Simulation summary

At the DFT-r2SCAN level, La₂MgO₄ (I4/mmm) (remark: has imaginary modes) shows a most imaginary phonon frequency of -110 cm-1, a highest phonon frequency of 743 cm-1 and a highest longitudinal phonon frequency at gamma of 743 cm-1.
At the r²SCAN+U level, La₃Mn₂Sb₃O₁₄ (R3̄m) (remark: has imaginary modes) shows a most imaginary phonon frequency of -78 cm-1 and a highest phonon frequency of 754 cm-1.
According to DFT-r2SCAN, BaTeS₂O₈ (C2/m) (remark: has imaginary modes) has a most imaginary phonon frequency of -43 cm-1, a highest phonon frequency of 1288 cm-1 and a highest longitudinal phonon frequency at gamma of 1288 cm-1.
According to DFT-r2SCAN, Ba₃IrO₆ (P4/mnc) (remark: has imaginary modes) has a most imaginary phonon frequency of -78 cm-1 and a highest phonon frequency of 733 cm-1.